Hg2CdZnS4 (P2) | HSEsol | E_f: -0.6 eV per atom